First-principles data

| Crystal | Case | Functional | Remark | Result |
|---|---|---|---|---|
| non-crystalline In–Ga–Zn oxide with [In]:[Ga]:[Zn] = 10:1:1 | O atom (neighbours In at 2.09 Å (which has 5 O), In at 2.22 Å (6 O), In at 2.24 Å (6 O), In at 2.25 Å (6 O)), defect-free, melt-quenched sample 5, broadened by 1 eV, energy scale aligned to the experimental peak of ZnO | r2SCAN with a full core hole | such values missed their lab check; a learned potential made the glass | onset of the O K-edge absorption (where the cross-section reaches 0.25 Mb) 531.72 eV; centroid of the O K-edge absorption (over 528 to 548 eV) 538.14 eV; peak energy of the O K-edge absorption (1st of 2 peaks) 533.6 eV; peak energy of the O K-edge absorption (2nd of 2 peaks) 538.6 eV |
| amorphous InGaZnO4 (cooled at 3 K/ps) | hydroxyl's O at interstitial H (charge +1) | r2SCAN with half a core hole | such values missed their lab check; a learned potential made the glass; some sites include a lasting rearrangement of the glass | onset of the O K-edge absorption (where the cross-section reaches 0.25 Mb, with 1 eV broadening, calibrated to ZnO's measured peak, mean over 33 sites) 533.56 eV; onset of the O K-edge absorption (where the cross-section reaches 0.25 Mb, with 1 eV broadening, calibrated to ZnO's measured peak, lowest of 33 sites) 532.64 eV; onset of the O K-edge absorption (where the cross-section reaches 0.25 Mb, with 1 eV broadening, calibrated to ZnO's measured peak, highest of 33 sites) 534.24 eV; scatter (1σ) of the onset of the O K-edge absorption (over 33 sites) 0.42 eV; onset of the O K-edge absorption (where the cross-section reaches 0.25 Mb, with 1 eV broadening, calibrated to ZnO's measured peak, mean over the 3 sites where it's bonded to 2 In) 533.14 eV; onset of the O K-edge absorption (where the cross-section reaches 0.25 Mb, with 1 eV broadening, calibrated to ZnO's measured peak, mean over the 5 sites where it's bonded to 2 In and 1 Zn) 533.40 eV |
| non-crystalline In–Ga–Zn oxide with [In]:[Ga]:[Zn] = 1:4:1 | O atom (neighbours Ga at 1.77 Å (which has 4 O), Zn at 1.89 Å (3 O), Zn at 1.97 Å (4 O); 2.94 Å from the defect) at an O vacancy (charge +2; the missing O was bonded to 3 Ga; nearest metals Ga at 2.3 Å, Ga at 2.3 Å, Ga at 2.9 Å, Zn at 3.0 Å and Ga at 3.0 Å), broadened by 1 eV, energy scale aligned to the experimental peak of ZnO | r2SCAN with half a core hole | such values missed their lab check; a learned potential made the glass; includes a lasting rearrangement of the glass | onset of the O K-edge absorption (where the cross-section reaches 0.25 Mb) 532.27 eV; centroid of the O K-edge absorption (over 528 to 548 eV) 539.04 eV; peak energy of the O K-edge absorption (1st of 3 peaks) 534.9 eV; peak energy of the O K-edge absorption (2nd of 3 peaks) 537.3 eV; peak energy of the O K-edge absorption (3rd of 3 peaks) 543.3 eV |
| amorphous Ga-Zn-O with Ga:Zn = 1:2 | O atom (neighbours Ga at 1.87 Å (which has 4 O), Ga at 1.88 Å (4 O), Ga at 1.91 Å (4 O)), defect-free, melt-quenched sample 3, broadened by 1 eV, energy scale aligned to the experimental peak of ZnO | r2SCAN with a full core hole | such values missed their lab check; a learned potential made the glass | onset of the O K-edge absorption (where the cross-section reaches 0.25 Mb) 533.28 eV; centroid of the O K-edge absorption (over 528 to 548 eV) 538.52 eV; peak energy of the O K-edge absorption (1st of 2 peaks) 536.1 eV; peak energy of the O K-edge absorption (2nd of 2 peaks) 546.2 eV |
| amorphous In-Zn-O with In:Zn = 2:1 | O atom (of a hydroxyl; neighbours In at 2.13 Å (which has 5 O), Zn at 2.25 Å (4 O), In at 2.28 Å (6 O); H at 1.018 Å; 1.02 Å from the defect) at interstitial H (charge +1; as a hydroxyl; nearest metals In at 2.5 Å, In at 2.6 Å, Zn at 2.7 Å, In at 2.8 Å and Zn at 2.9 Å), broadened by 1 eV, energy scale aligned to the experimental peak of ZnO | r2SCAN with half a core hole | such values missed their lab check; a learned potential made the glass | onset of the O K-edge absorption (where the cross-section reaches 0.25 Mb) 532.76 eV; centroid of the O K-edge absorption (over 528 to 548 eV) 539.92 eV; peak energy of the O K-edge absorption (1st of 2 peaks) 534.8 eV; peak energy of the O K-edge absorption (2nd of 2 peaks) 540.8 eV |
| non-crystalline In–Ga–Zn oxide with [In]:[Ga]:[Zn] = 1:2:1 | O atom (of a hydroxyl; neighbours Ga at 1.93 Å (which has 5 O), Ga at 1.94 Å (4 O); H at 0.970 Å; 0.97 Å from the defect) at interstitial H (charge +1; as a hydroxyl; nearest metals Ga at 2.5 Å, Ga at 2.5 Å, Zn at 2.9 Å, In at 3.0 Å and In at 3.9 Å), broadened by 1 eV, energy scale aligned to the experimental peak of ZnO | LAK with a full core hole on r2SCAN geometries | such values missed their lab check; a learned potential made the glass | onset of the O K-edge absorption (where the cross-section reaches 0.25 Mb) 533.83 eV; centroid of the O K-edge absorption (over 528 to 548 eV) 539.25 eV; peak energy of the O K-edge absorption (1st of 2 peaks) 536.2 eV; peak energy of the O K-edge absorption (2nd of 2 peaks) 538.9 eV |
| amorphous In-Ga-Zn oxide (In:Ga:Zn = 5:1:3) | O atom (neighbours Ga at 2.00 Å (which has 6 O), In at 2.14 Å (6 O), In at 2.19 Å (6 O), In at 2.25 Å (5 O)), defect-free, quenched sample 6, 1 eV broadening, energy scale calibrated to ZnO's measured peak | r2SCAN with a full core hole | such values missed their lab check; a learned potential made the glass | onset of the O K-edge absorption (where the cross-section reaches 0.25 Mb) 531.85 eV; centroid of the O K-edge absorption (over 528 to 548 eV) 538.67 eV; peak energy of the O K-edge absorption (1st of 3 peaks) 533.4 eV; peak energy of the O K-edge absorption (2nd of 3 peaks) 538.2 eV; peak energy of the O K-edge absorption (3rd of 3 peaks) 540.7 eV |
| amorphous Ga2O3 (a-Ga2O3) | O atom (neighbours Ga at 1.83 Å (which has 4 O), Ga at 1.87 Å (4 O), Ga at 1.91 Å (5 O); 3.2 Å from the defect) at an O vacancy (charge +2; the missing O was bonded to 3 Ga; nearest metals Ga at 1.8 Å, Ga at 2.1 Å, Ga at 2.4 Å, Ga at 2.8 Å and Ga at 3.3 Å), broadened by 1 eV, energy scale aligned to the experimental peak of ZnO | LAK with a full core hole on r2SCAN geometries | such values missed their lab check; a learned potential made the glass; the structure isn't a minimum in HSE06; includes a lasting rearrangement of the glass | onset of the O K-edge absorption (where the cross-section reaches 0.25 Mb) 533.07 eV; centroid of the O K-edge absorption (over 528 to 548 eV) 539.00 eV; peak energy of the O K-edge absorption (the only peak) 534.8 eV |
| amorphous In-Zn oxide (In:Zn = 1:2) | O atom (neighbours Zn at 1.97 Å (which has 4 O), Zn at 2.05 Å (4 O), Zn at 2.07 Å (5 O), In at 2.10 Å (6 O)), defect-free, quenched sample 5, 1 eV broadening, energy scale calibrated to ZnO's measured peak | r2SCAN with half a core hole | such values missed their lab check; a learned potential made the glass | onset of the O K-edge absorption (where the cross-section reaches 0.25 Mb) 532.09 eV; centroid of the O K-edge absorption (over 528 to 548 eV) 538.72 eV; peak energy of the O K-edge absorption (1st of 3 peaks) 534.7 eV; peak energy of the O K-edge absorption (2nd of 3 peaks) 538.7 eV; peak energy of the O K-edge absorption (3rd of 3 peaks) 546.4 eV |
| amorphous In-Zn-O with In:Zn = 1:5 | O atom (neighbours Zn at 1.96 Å (which has 4 O), Zn at 1.97 Å (4 O), In at 2.18 Å (6 O), Zn at 2.35 Å (5 O)), defect-free, melt-quenched sample 6, broadened by 1 eV, energy scale aligned to the experimental peak of ZnO | r2SCAN with a full core hole | such values missed their lab check; a learned potential made the glass | onset of the O K-edge absorption (where the cross-section reaches 0.25 Mb) 531.52 eV; centroid of the O K-edge absorption (over 528 to 548 eV) 538.28 eV; peak energy of the O K-edge absorption (1st of 3 peaks) 533.6 eV; peak energy of the O K-edge absorption (2nd of 3 peaks) 537.1 eV; peak energy of the O K-edge absorption (3rd of 3 peaks) 542.8 eV |
| amorphous In-Ga-Zn oxide (In:Ga:Zn = 3:2:1) | O atom (neighbours Ga at 1.85 Å (which has 4 O), Zn at 1.92 Å (5 O), In at 2.39 Å (5 O), In at 2.43 Å (6 O)), defect-free, quenched sample 8, 1 eV broadening, energy scale calibrated to ZnO's measured peak | r2SCAN with half a core hole | such values missed their lab check; a learned potential made the glass | onset of the O K-edge absorption (where the cross-section reaches 0.25 Mb) 531.66 eV; centroid of the O K-edge absorption (over 528 to 548 eV) 538.83 eV; peak energy of the O K-edge absorption (1st of 2 peaks) 534.1 eV; peak energy of the O K-edge absorption (2nd of 2 peaks) 537.8 eV |
| amorphous In2O3 (a-In2O3) | O atom (neighbours In at 2.03 Å (which has 4 O), In at 2.13 Å (6 O), In at 2.15 Å (5 O)), defect-free, melt-quenched sample 7, broadened by 1 eV, energy scale aligned to the experimental peak of ZnO | r2SCAN with a full core hole | such values missed their lab check; a learned potential made the glass | onset of the O K-edge absorption (where the cross-section reaches 0.25 Mb) 530.78 eV; centroid of the O K-edge absorption (over 528 to 548 eV) 538.26 eV; peak energy of the O K-edge absorption (1st of 3 peaks) 533.0 eV; peak energy of the O K-edge absorption (2nd of 3 peaks) 539.4 eV; peak energy of the O K-edge absorption (3rd of 3 peaks) 546.1 eV |
| amorphous In-Ga-O with In:Ga = 1:1 | O atom (neighbours Ga at 1.90 Å (which has 4 O), Ga at 1.96 Å (4 O), In at 2.13 Å (5 O)), defect-free, melt-quenched sample 8, broadened by 1 eV, energy scale aligned to the experimental peak of ZnO | LAK with a full core hole on r2SCAN geometries | such values missed their lab check; a learned potential made the glass | onset of the O K-edge absorption (where the cross-section reaches 0.25 Mb) 532.09 eV; centroid of the O K-edge absorption (over 528 to 548 eV) 538.41 eV; peak energy of the O K-edge absorption (1st of 2 peaks) 534.2 eV; peak energy of the O K-edge absorption (2nd of 2 peaks) 538.0 eV |
| amorphous In-Ga-Zn oxide (In:Ga:Zn = 1:1:4) | O atom (neighbours Zn at 1.93 Å (which has 4 O), Zn at 1.98 Å (5 O), Zn at 1.99 Å (4 O), Zn at 2.10 Å (5 O)), defect-free, quenched sample 5, 1 eV broadening, energy scale calibrated to ZnO's measured peak | r2SCAN with half a core hole | such values missed their lab check; a learned potential made the glass | onset of the O K-edge absorption (where the cross-section reaches 0.25 Mb) 531.85 eV; centroid of the O K-edge absorption (over 528 to 548 eV) 538.65 eV; peak energy of the O K-edge absorption (1st of 3 peaks) 534.7 eV; peak energy of the O K-edge absorption (2nd of 3 peaks) 537.9 eV; peak energy of the O K-edge absorption (3rd of 3 peaks) 540.1 eV |
| amorphous In-Ga-O with In:Ga = 3:1 | O atom (neighbours In at 2.05 Å (which has 5 O), In at 2.11 Å (6 O), In at 2.12 Å (5 O)), defect-free, melt-quenched sample 8, broadened by 1 eV, energy scale aligned to the experimental peak of ZnO | r2SCAN with a full core hole | such values missed their lab check; a learned potential made the glass | onset of the O K-edge absorption (where the cross-section reaches 0.25 Mb) 531.30 eV; centroid of the O K-edge absorption (over 528 to 548 eV) 538.37 eV; peak energy of the O K-edge absorption (1st of 5 peaks) 532.9 eV; peak energy of the O K-edge absorption (2nd of 5 peaks) 535.7 eV; peak energy of the O K-edge absorption (3rd of 5 peaks) 539.3 eV; peak energy of the O K-edge absorption (4th of 5 peaks) 541.4 eV |
| non-crystalline In–Ga–Zn oxide with [In]:[Ga]:[Zn] = 2:1:2 | O atom (of a hydroxyl; neighbours Zn at 1.96 Å (which has 4 O), Zn at 2.01 Å (4 O), In at 2.28 Å (6 O); H at 0.981 Å; 0.98 Å from the defect) at interstitial H (charge +1; as a hydroxyl; nearest metals Zn at 2.5 Å, Zn at 2.5 Å, Ga at 2.5 Å, In at 2.7 Å and In at 3.2 Å), broadened by 1 eV, energy scale aligned to the experimental peak of ZnO | r2SCAN with a full core hole | such values missed their lab check; a learned potential made the glass | onset of the O K-edge absorption (where the cross-section reaches 0.25 Mb) 533.92 eV; centroid of the O K-edge absorption (over 528 to 548 eV) 539.40 eV; peak energy of the O K-edge absorption (the only peak) 536.7 eV |
| amorphous Ga-Zn oxide (Ga:Zn = 5:1) | O atom (neighbours Zn at 1.89 Å (which has 3 O), Ga at 1.91 Å (5 O), Ga at 1.94 Å (6 O)), defect-free, quenched sample 6, 1 eV broadening, energy scale calibrated to ZnO's measured peak | LAK with a full core hole on r2SCAN geometries | such values missed their lab check; a learned potential made the glass | onset of the O K-edge absorption (where the cross-section reaches 0.25 Mb) 532.02 eV; centroid of the O K-edge absorption (over 528 to 548 eV) 538.83 eV; peak energy of the O K-edge absorption (1st of 4 peaks) 534.0 eV; peak energy of the O K-edge absorption (2nd of 4 peaks) 537.0 eV; peak energy of the O K-edge absorption (3rd of 4 peaks) 541.4 eV; peak energy of the O K-edge absorption (4th of 4 peaks) 546.8 eV |
| amorphous Ga-Zn-O with Ga:Zn = 2:1 | O atom (of a hydroxyl; neighbours Ga at 1.94 Å (which has 4 O), Zn at 2.11 Å (4 O), Zn at 2.14 Å (4 O); H at 0.974 Å; 0.97 Å from the defect) at interstitial H (charge +1; as a hydroxyl; nearest metals Ga at 2.4 Å, Zn at 2.5 Å, Zn at 2.6 Å, Ga at 2.8 Å and Ga at 3.1 Å), broadened by 1 eV, energy scale aligned to the experimental peak of ZnO | r2SCAN with a full core hole | such values missed their lab check; a learned potential made the glass | onset of the O K-edge absorption (where the cross-section reaches 0.25 Mb) 534.52 eV; centroid of the O K-edge absorption (over 528 to 548 eV) 539.22 eV; peak energy of the O K-edge absorption (the only peak) 537.7 eV |
| amorphous In-Ga-Zn oxide (In:Ga:Zn = 4:1:1) | O atom (neighbours Ga at 1.82 Å (which has 4 O), In at 2.08 Å (5 O), In at 2.11 Å (4 O); 2.57 Å from the defect) at an O vacancy (charge 0; the missing O was bonded to 2 In and 1 Ga; nearest metals In at 1.3 Å, In at 1.9 Å, Ga at 2.6 Å, Zn at 3.1 Å and In at 3.9 Å), 1 eV broadening, energy scale calibrated to ZnO's measured peak | LAK with a full core hole on r2SCAN geometries | such values missed their lab check; a learned potential made the glass | onset of the O K-edge absorption (where the cross-section reaches 0.25 Mb) 531.76 eV; centroid of the O K-edge absorption (over 528 to 548 eV) 538.30 eV; peak energy of the O K-edge absorption (1st of 4 peaks) 532.7 eV; peak energy of the O K-edge absorption (2nd of 4 peaks) 535.1 eV; peak energy of the O K-edge absorption (3rd of 4 peaks) 536.8 eV; peak energy of the O K-edge absorption (4th of 4 peaks) 538.6 eV |
| amorphous In-Ga-Zn oxide (In:Ga:Zn = 1:1:2) | O atom (neighbours Ga at 1.84 Å (which has 4 O), Ga at 1.85 Å (4 O), Zn at 2.01 Å (4 O)), defect-free, quenched sample 7, 1 eV broadening, energy scale calibrated to ZnO's measured peak | r2SCAN with half a core hole | such values missed their lab check; a learned potential made the glass | onset of the O K-edge absorption (where the cross-section reaches 0.25 Mb) 532.66 eV; centroid of the O K-edge absorption (over 528 to 548 eV) 539.24 eV; peak energy of the O K-edge absorption (1st of 4 peaks) 535.2 eV; peak energy of the O K-edge absorption (2nd of 4 peaks) 537.1 eV; peak energy of the O K-edge absorption (3rd of 4 peaks) 544.2 eV; peak energy of the O K-edge absorption (4th of 4 peaks) 546.6 eV |
| amorphous In-Zn-O with In:Zn = 1:3 | O atom (of a hydroxyl; neighbours Zn at 1.97 Å (which has 4 O), Zn at 2.07 Å (4 O), In at 2.27 Å (5 O); H at 0.969 Å; 0.97 Å from the defect) at interstitial H (charge +1; as a hydroxyl; nearest metals Zn at 2.4 Å, Zn at 2.5 Å, Zn at 2.7 Å, In at 2.8 Å and Zn at 3.0 Å), broadened by 1 eV, energy scale aligned to the experimental peak of ZnO | r2SCAN with half a core hole | such values missed their lab check; a learned potential made the glass | onset of the O K-edge absorption (where the cross-section reaches 0.25 Mb) 534.01 eV; centroid of the O K-edge absorption (over 528 to 548 eV) 540.07 eV; peak energy of the O K-edge absorption (1st of 3 peaks) 536.1 eV; peak energy of the O K-edge absorption (2nd of 3 peaks) 538.6 eV; peak energy of the O K-edge absorption (3rd of 3 peaks) 544.7 eV |